First-principles data

formula	symmetry	case	functional	remark	Cu 2p core-level binding energy shift relative to interstitial Cu in charge state +1 [eV]
alpha-quartz SiO2	P3_221	Ga–Cu defect pair (Ga_Si–Cu_i), charge 0, atom: Cu with 4 O at 1.98 to 2.41 Å, part of the defect	HSE06 ΔSCF on r2SCAN geometries	such values missed their lab check, which had only other elements	-1.60